Simulation summary

At the r²SCAN level, an O atom (bonded to 2 In, 1 Ga and 1 Zn; 2.87 Å from the defect) at an O vacancy holding two H (charge 0; as two H on metals; the missing O was bonded to 2 In and 2 Zn; nearest metals Zn at 1.8 Å, Zn at 2.0 Å, In at 2.2 Å, Ga at 3.4 Å and Ga at 3.5 Å) in amorphous InGaZnO4 (cooled at 270 K/ps) (remark: such values missed their lab check; a learned potential made the glass; includes a lasting rearrangement of the glass) shows a ¹⁷O QCC (C_Q) of 1.98 MHz and an asymmetry parameter η of the electric field gradient tensor of 0.40. At the HSE06 on r2SCAN geometries level, an O atom (bonded to 3 Ga at 1.85 to 1.93 Å) in non-crystalline Ga₂O₃ (defect-free, quenched sample 4) (remark: such values missed their lab check; a learned potential made the glass) shows a ¹⁷O QCC (C_Q) of 4.62 MHz. At the r²SCAN level, an O atom (bonded to 1 In, 1 Ga and 1 Zn; 3.58 Å from the defect) at interstitial H (charge -1; as H on metal; nearest metals Ga at 1.6 Å, Ga at 2.1 Å, Zn at 2.9 Å, Ga at 3.2 Å and Ga at 3.2 Å) in amorphous In-Ga-Zn-O (In:Ga:Zn = 2:1:2) (remark: such values missed their lab check; a learned potential made the glass; usually not the lowest form at this charge) shows a ¹⁷O QCC (C_Q) of 4.60 MHz and an asymmetry parameter η of the electric field gradient tensor of 0.36. According to r2SCAN with semicore states, an O atom (bonded to 2 In and 1 Ga at 1.87 to 2.15 Å) in amorphous In-Ga-Zn-O (In:Ga:Zn = 2:2:1) (defect-free, quenched sample 2) (remark: such values missed their lab check; a learned potential made the glass) has a ¹⁷O QCC (C_Q) of 6.17 MHz. At the r2SCAN with semicore states level, an O atom (bonded to 3 In and 1 Ga at 1.82 to 2.41 Å) in amorphous In-Ga oxide (In:Ga = 1:1) (defect-free, quenched sample 3) (remark: such values missed their lab check; a learned potential made the glass; the sign means little, as η is near 1) shows a ¹⁷O QCC (C_Q) of -2.44 MHz. At the r²SCAN level, an O atom (bonded to 1 In, 2 Ga and 1 Zn; 2.73 Å from the defect) at an O vacancy (charge 0; the missing O was bonded to 1 In and 2 Ga; nearest metals Ga at 1.5 Å, Ga at 1.5 Å, In at 2.3 Å, Ga at 2.7 Å and Ga at 3.5 Å) in amorphous In-Ga-Zn oxide (In:Ga:Zn = 2:3:1) (remark: such values missed their lab check; a learned potential made the glass; the sign means little, as η is near 1) shows a ¹⁷O QCC (C_Q) of -3.11 MHz and an asymmetry parameter η of the electric field gradient tensor of 0.91. According to r²SCAN, an O atom (bonded to 3 In and 1 Zn; 3.02 Å from the defect) at an O vacancy holding two H (charge 0; as two H on metals; the missing O was bonded to 2 In and 2 Zn; nearest metals Zn at 1.9 Å, In at 2.2 Å, Zn at 2.5 Å, In at 2.5 Å and Zn at 3.0 Å) in amorphous In-Ga-Zn-O (In:Ga:Zn = 3:1:1) (remark: such values missed their lab check; a learned potential made the glass) has a ¹⁷O QCC (C_Q) of -2.26 MHz and an asymmetry parameter η of the electric field gradient tensor of 0.77. According to r2SCAN with semicore states, an O atom (bonded to 1 Ga and 3 Zn at 1.89 to 2.07 Å) in amorphous In-Ga-Zn-O (In:Ga:Zn = 1:1:2) (defect-free, quenched sample 1) (remark: such values missed their lab check; a learned potential made the glass) has a ¹⁷O QCC (C_Q) of -3.09 MHz. According to HSE06 on r2SCAN geometries, an O atom (bonded to 3 Ga; 3.73 Å from the defect) at an O vacancy holding two H (charge 0; as two H on metals; the missing O was bonded to 3 In and 1 Zn; nearest metals Zn at 2.1 Å, In at 2.2 Å, In at 2.3 Å, In at 2.5 Å and Zn at 3.1 Å) in amorphous In-Ga-Zn-O (In:Ga:Zn = 4:2:3) (remark: such values missed their lab check; a learned potential made the glass) has a ¹⁷O QCC (C_Q) of 4.97 MHz. At the r²SCAN level, an O atom (bonded to 2 Ga and 1 Zn; 3.82 Å from the defect) at interstitial H (charge +1; as a hydroxyl; nearest metals Zn at 2.5 Å, In at 2.6 Å, Ga at 2.7 Å, In at 2.8 Å and Zn at 2.9 Å) in amorphous In-Ga-Zn oxide (In:Ga:Zn = 1:1:4) (remark: such values missed their lab check; a learned potential made the glass) shows a ¹⁷O QCC (C_Q) of -4.59 MHz and an asymmetry parameter η of the electric field gradient tensor of 0.32. At the r2SCAN with semicore states level, an O atom (bonded to 2 Ga and 1 Zn at 1.83 to 2.05 Å) (the higher in coupling of 2 such) in amorphous Ga-Zn-O with Ga:Zn = 1:1 (defect-free, quenched sample 1) (remark: such values missed their lab check; a learned potential made the glass) shows a ¹⁷O QCC (C_Q) of 6.10 MHz. At the r2SCAN with semicore states level, an O atom (bonded to 2 Ga and 2 Zn at 1.86 to 2.13 Å) in amorphous Ga-Zn-O with Ga:Zn = 2:1 (defect-free, quenched sample 1) (remark: such values missed their lab check; a learned potential made the glass) shows a ¹⁷O QCC (C_Q) of -1.82 MHz. At the r²SCAN level, an O atom (bonded to 3 In; to 3 In and 1 Zn without the defect; 2.29 Å from the defect) at an O vacancy holding two H (charge +2; as one H on metal and a hydroxyl; the missing O was bonded to 2 In and 1 Ga; nearest metals Ga at 1.8 Å, In at 2.2 Å, In at 2.4 Å, Ga at 3.4 Å and Zn at 3.5 Å) in amorphous In-Ga-Zn-O (In:Ga:Zn = 3:1:2) (remark: such values missed their lab check; a learned potential made the glass) shows a ¹⁷O QCC (C_Q) of 5.31 MHz and an asymmetry parameter η of the electric field gradient tensor of 0.41. At the HSE06 on r2SCAN geometries level, an O atom (bonded to 3 In; 2.90 Å from the defect) at an O vacancy holding two H (charge +2; as one H on metal and a hydroxyl; the missing O was bonded to 1 In, 2 Ga and 1 Zn; nearest metals Ga at 1.7 Å, Ga at 2.2 Å, In at 2.4 Å, Zn at 2.5 Å and Zn at 3.6 Å) in amorphous In-Ga-Zn-O (In:Ga:Zn = 1:2:1) (remark: such values missed their lab check; a learned potential made the glass) shows a ¹⁷O QCC (C_Q) of 5.83 MHz. According to HSE06 on r2SCAN geometries, an O atom (bonded to 3 In; 3.06 Å from the defect) at interstitial H (charge +1; as a hydroxyl; nearest metals In at 2.5 Å, In at 2.5 Å, In at 3.0 Å, In at 3.0 Å and In at 3.0 Å) in amorphous In-Ga-Zn-O (In:Ga:Zn = 5:1:3) (remark: such values missed their lab check; a learned potential made the glass) has a ¹⁷O QCC (C_Q) of 6.65 MHz. At the LAK on r2SCAN geometries level, an O atom (bonded to 2 In and 1 Ga; 3.18 Å from the defect) at an O vacancy (charge 0; the missing O was bonded to 3 In and 1 Ga; nearest metals Ga at 1.5 Å, In at 1.8 Å, In at 2.4 Å, In at 3.3 Å and Ga at 3.3 Å) in amorphous In-Ga-O with In:Ga = 3:1 (remark: such values missed their lab check; a learned potential made the glass) shows a ¹⁷O QCC (C_Q) of 2.65 MHz. According to r²SCAN, an O atom (bonded to 3 In and 1 Ga; 3.62 Å from the defect) at interstitial H (charge +1; as a hydroxyl; nearest metals In at 2.7 Å, Ga at 2.7 Å, In at 2.7 Å, In at 2.8 Å and In at 2.9 Å) in amorphous In-Ga-Zn-O (In:Ga:Zn = 4:1:1) (remark: such values missed their lab check; a learned potential made the glass) has a ¹⁷O QCC (C_Q) of -1.89 MHz and an asymmetry parameter η of the electric field gradient tensor of 0.44. According to HSE06 on r2SCAN geometries, an O atom (bonded to 3 In and 1 Zn; 3.38 Å from the defect) at an O vacancy holding one H (charge -1; as H on metal; the missing O was bonded to 3 In and 1 Ga; nearest metals Ga at 1.6 Å, In at 1.7 Å, In at 2.3 Å, In at 2.5 Å and Ga at 3.7 Å) in amorphous In-Ga-Zn oxide (In:Ga:Zn = 3:2:1) (remark: such values missed their lab check; a learned potential made the glass; it may ionize in a larger cell; metals trap two of the electrons, and in HSE06 such forms are almost never as stable as charge +1) has a ¹⁷O QCC (C_Q) of -2.34 MHz. According to LAK on r2SCAN geometries, an O atom (bonded to 2 In and 1 Ga; 2.78 Å from the defect) at an O vacancy holding one H (charge +1; as H on metal; the missing O was bonded to 1 In, 1 Ga and 1 Zn; nearest metals Zn at 1.7 Å, Ga at 2.0 Å, In at 2.6 Å, Ga at 3.1 Å and Ga at 3.2 Å) in amorphous In-Ga-Zn oxide (In:Ga:Zn = 1:3:2) (remark: such values missed their lab check; a learned potential made the glass) has a ¹⁷O QCC (C_Q) of 5.30 MHz. According to HSE06 on r2SCAN geometries, an O atom (bonded to 1 Ga and 2 Zn at 1.83 to 1.98 Å) (the lower in coupling of 2 such) in amorphous Ga-Zn-O with Ga:Zn = 1:5 (defect-free, quenched sample 2) (remark: such values missed their lab check; a learned potential made the glass) has a ¹⁷O QCC (C_Q) of -4.60 MHz. At the r²SCAN level, an O atom (of a hydroxyl; neighbours Ga at 2.05 Å (which has 5 O), Zn at 2.12 Å (5 O), In at 2.22 Å (5 O); H at 0.984 Å; 0.98 Å from the defect) at interstitial H (charge +1; as a hydroxyl; nearest metals Zn at 2.6 Å, Ga at 2.7 Å, Zn at 2.8 Å, Zn at 2.8 Å and In at 2.9 Å) in amorphous In-Ga-Zn oxide (In:Ga:Zn = 5:1:6) (remark: such values missed their lab check; a learned potential made the glass) shows a ¹⁷O QCC (C_Q) of -5.91 MHz and an asymmetry parameter η of the electric field gradient tensor of 0.61. According to r²SCAN, an O atom (bonded to 3 In at 2.04 to 2.14 Å) in amorphous In-Ga-Zn-O (In:Ga:Zn = 2:1:1) (defect-free, quenched sample 3) (remark: such values missed their lab check; a learned potential made the glass) has a ¹⁷O QCC (C_Q) of 4.21 MHz and an asymmetry parameter η of the electric field gradient tensor of 0.25.